Calculated properties

At the r²SCAN level, a Ga atom (bonded to 5 O; to 4 O without the defect; 2.40 Å from the defect) at interstitial H (charge +1; as a hydroxyl; nearest metals Ga at 2.4 Å, Ga at 2.7 Å, Zn at 2.7 Å, Ga at 2.8 Å and Ga at 3.2 Å) in non-crystalline InGaZnO4 (remark: such values missed their lab check; a learned potential made the glass; includes a lasting rearrangement of the glass) shows a quadrupole coupling C_Q of ⁷¹Ga of -9.0 MHz and a field-gradient asymmetry η of 0.64.

According to HSE06 on r2SCAN geometries, a Ga atom (bonded to 5 O; to 4 O without the defect; 3.77 Å from the defect) at an O vacancy holding one H (charge +1; as H on metal; the missing O was bonded to 3 Ga; nearest metals Ga at 1.7 Å, Ga at 1.9 Å, Ga at 2.1 Å, Ga at 3.3 Å and Ga at 3.4 Å) in amorphous Ga2O3 (remark: such values missed their lab check; a learned potential made the glass) has a quadrupole coupling C_Q of ⁷¹Ga of 8.1 MHz.